## the reaction Ti(N(CH3)2)3Cp(g) + 3 SiH3Cl(g) → TiSi2(s) + SiHCl3(g) + 3 CH3NCH2(g) + 5/2 C2H4(g) + 3 H2(g)
rev-vdW-DF2 results
remark: this method missed its lab check, putting depositions too far uphill
reaction energy without zero-point or thermal corrections: 3.61 eV
Gibbs free energy of reaction at 200 °C and 1 bar partial pressure of each gas: -0.42 eV
Gibbs free energy of reaction at 300 °C and 1 bar partial pressure of each gas: -1.20 eV
Gibbs free energy of reaction at 400 °C and 1 bar partial pressure of each gas: -1.97 eV